r²SCAN with HSE06 band edges run on InN (indium nitride), H at an interstitial site, each chemical potential set to the energy per atom of the pure element (remark: an unsure finite-size correction; not checked against measurements) finished: defect formation energy at mid-gap = -0.53 eV, equilibrium charge state for a mid-gap Fermi level = 1 e
r²SCAN + one-dimensional multiphonon theory with HSE06 coupling run on rutile titanium dioxide, Ag substitutional on Ti, overall spin moment 1 μB when the defect charge is 0, 0 μB when it is -1, metastable arrangement when it is 0 (remark: the spin is unsure; the carrier changes its orbital on the way; depends on the cell's size; from an extrapolated curve; such values missed their lab check badly, and real capture can be far faster) finished: direct multiphonon-emission cross section for conduction-band electron capture at 300 K, q = 0 = 4.5e-20 cm²
PBE0-D3(BJ)/SMD//B3LYP-D4 run on reaction NH2OH + Si(OH)(OSiH3)3 → Si(OH)(ONH2)(OSiH3)2 + SiH3(OH) in aqueous solution, 1 molar in pure water, molecules treated as undissociated, explicit solvent omitted (remark: checked against only a few measurements) finished: free-energy change ΔG from reactants to products at 25 °C = 19.5 kJ mol⁻¹
scalar-relativistic r²SCAN run on pair of neutral S and Sn atoms in vacuum, lowest unrestricted SCF solution located finished: ⟨S**2⟩ at r = 0.6 Å = 0.00, ⟨S**2⟩ at r = 0.7 Å = 0.00, ⟨S**2⟩ at r = 0.8 Å = 0.00, ⟨S**2⟩ at r = 0.9 Å = 0.00, ⟨S**2⟩ at r = 1 Å = 0.00, ⟨S**2⟩ at r = 1.1 Å = 0.00
r²SCAN+rVV10 run on 180° ferroelectric domain wall lying in the (10-10) plane of wurtzite Al0.500Sc0.250Ga0.250N, zigzag-type IDB*, one random solid-solution snapshot, N = 216 sites (remark: not checked against measurements) finished: domain wall energy = 213 mJ/m², mean ΔEDW,mig (flat wall, single step) = 389 mJ/m²
DFT (PBEsol) run on amorphous SiO2 surface carrying 4.1 × 10¹⁴ OH/cm², band of the O-H stretch of OH bonded to Si (2 modes per cell) at the reacting site before the step O-H* + SiMe2(NMe2)2 → O-SiMe(NMe2)2* + CH4, lateral cell size 1.5 nm² (remark: not checked against measurements; one small patch, and a learned potential made the glass; rough, from few k-points) finished: infrared intensity per cell, sum of the two in-plane polarizations = 160 km/mol
r2SCAN meta-GGA run on amorphous InZnO_x (In/Zn = 1/2), O atom (bonded to 2 In and 1 Zn at 1.90 to 2.14 Å), melt-quench model no. 2, without defects (remark: such values missed their lab check; a learned potential made the glass) finished: ¹⁷O C_Q = 4.08 MHz, EFG asymmetry parameter η = 0.38
rev-vdW-DF2 run on reaction Mo(N(CH3)2)N* → Mo(N(CH3)2)* + N* on Mo/N-terminated β-Mo2N(001) (remark: this method puts whole depositions too far uphill) finished: reaction energy at infinite separation of the adsorbed species = 0.46 eV